{"formula": "Pnma ScAlO3 (001)/Fm-3m PbS (110) interface", "xc": "r²SCAN+rVV10", "interface separation energy [J/m^2]": 0.699, "minimum atom–atom distance between film and substrate [Å]": 2.48, "interface dipole Δ [eV]": 0.565}
{"formula": "Fm-3m Al (110)/Pm-3m KMgF3 (110) interface, fit 3", "xc": "r²SCAN+rVV10", "remark": "this method failed a lab check: work of separation", "interface separation energy [J/m^2]": 0.888}
{"formula": "P63/mmc Al5C3N (0001)/I41/a NbO2 (100) interface", "xc": "r²SCAN+rVV10", "interface separation energy [J/m^2]": 0.715, "minimum atom–atom distance between film and substrate [Å]": 1.92, "interface dipole Δ [eV]": 0.608}
{"formula": "I4/mmm Sr4As2O (101)/Cmc21 Zn2PN3 (100) interface", "xc": "r²SCAN+rVV10", "interface separation energy [J/m^2]": 1.17, "minimum atom–atom distance between film and substrate [Å]": 1.92, "interface dipole Δ [eV]": -1.49}
{"formula": "P4/nmm SnO (001)/Pm-3m Rb3AuO (100) interface", "xc": "r²SCAN+rVV10", "interface separation energy [J/m^2]": 0.605, "minimum atom–atom distance between film and substrate [Å]": 2.02, "interface dipole Δ [eV]": 2.73}
{"formula": "P-3m1 Sb2Te(0001) on Pmc21 AlGaN2(100) [wurtzite (11-20)]", "xc": "r²SCAN+rVV10", "remark": "this method failed a lab check: work of separation", "interface separation energy [J/m^2]": 0.577}
{"formula": "I4/mmm Nd2O2Te (103)/Pm-3m BaSnO3 (110) interface", "xc": "r²SCAN+rVV10", "interface separation energy [J/m^2]": 1.59, "minimum atom–atom distance between film and substrate [Å]": 2.11, "interface dipole Δ [eV]": -0.442}
{"formula": "Pnma PbBr2 (100)/P42/mnm SnO2 (100) interface", "xc": "r²SCAN+rVV10", "interface separation energy [J/m^2]": 0.471, "minimum atom–atom distance between film and substrate [Å]": 2.46, "interface dipole Δ [eV]": -0.372}
{"formula": "I41/a CaWO4 (001)/I4/mmm BaO2 (001) interface", "xc": "r²SCAN+rVV10", "interface separation energy [J/m^2]": 0.649, "minimum atom–atom distance between film and substrate [Å]": 2.72, "interface dipole Δ [eV]": 0.601}
{"formula": "P21/c TaON (100)/Fd-3m Gd2Ti2O7 (100) interface", "xc": "r²SCAN+rVV10", "interface separation energy [J/m^2]": 1.64, "minimum atom–atom distance between film and substrate [Å]": 2.05, "interface dipole Δ [eV]": 1.37}
{"formula": "P63mc BeO (10-10)/P4bm Ba2TiSi2O8 (100) interface", "xc": "r²SCAN+rVV10", "interface separation energy [J/m^2]": 1.01, "minimum atom–atom distance between film and substrate [Å]": 1.57, "interface dipole Δ [eV]": 1.45}
{"formula": "I4/mmm In (101)/Fm-3m Pd (111) interface, fit 2", "xc": "r²SCAN+rVV10", "interface separation energy [J/m^2]": 3.27, "minimum atom–atom distance between film and substrate [Å]": 2.55, "contact potential difference (CPD) [eV]": -1.35}
{"formula": "Cmcm Ca3VN3 (100)/P63mc AlN (11-20) interface", "xc": "r²SCAN+rVV10", "interface separation energy [J/m^2]": 1.80, "minimum atom–atom distance between film and substrate [Å]": 1.94, "interface dipole Δ [eV]": -2.62}
{"formula": "Im-3m Li (110)/P21/m ZrTe3 (001) interface", "xc": "r²SCAN+rVV10", "interface separation energy [J/m^2]": 1.42, "minimum atom–atom distance between film and substrate [Å]": 2.78, "contact potential difference (CPD) [eV]": -1.79}
{"formula": "F-43m ZnSe (110)/P63/mmc AgCoO2 (10-10) interface", "xc": "r²SCAN+rVV10", "interface separation energy [J/m^2]": 0.789, "minimum atom–atom distance between film and substrate [Å]": 1.98, "interface dipole Δ [eV]": 0.00767}
{"formula": "R-3 BaSnF6(01-12) on F-43m AlSb(110)", "xc": "r²SCAN+rVV10", "interface separation energy [J/m^2]": 0.443, "minimum atom–atom distance between film and substrate [Å]": 1.80, "interface dipole Δ [eV]": 0.0973}